DFT results

Pb4Sn2SeSTe4 (space group Cm) / r²SCAN / avg. distance from Se to its 6 NNs: 3.143 Å / avg. distance from S to its 6 NNs: 3.107 Å
Bi2Sb6SeSTe10 (space group Pm) / PBE+D3(BJ) / avg. distance from Se to its 6 NNs: 3.021 Å / avg. distance from S to its 6 NNs: 2.973 Å
Pb9Cd3Se4S2Te6 (space group C2/m) / r²SCAN / avg. distance from Se to its 6 NNs: 3.085 Å / avg. distance from S to its 6 NNs: 3.025 Å
Mg6SeSTe4 (space group C2/m) / GGA-PBEsol / avg. distance from Se to its 6 NNs: 2.792 Å / avg. distance from S to its 6 NNs: 2.699 Å
Pb6Sn4Se3STe6 (space group C2) / GGA-PBEsol / avg. distance from Se to its 6 NNs: 3.068 Å / avg. distance from S to its 6 NNs: 2.995 Å
Pb3Sn2SeSTe3 (space group C2) / GGA-PBEsol / avg. distance from Se to its 6 NNs: 3.070 Å / avg. distance from S to its 6 NNs: 2.995 Å
Pb2SnSeTe2 (space group Cm) / r²SCAN / avg. distance from Se to its 6 NNs: 3.144 Å
La3SeS2 (space group Immm) / GGA-PBE / avg. distance from Se to its 6 NNs: 3.024 Å
Na10In2Se3S5 (space group P1) / GGA-PBEsol / avg. distance from Se to its 6 NNs: 2.889 Å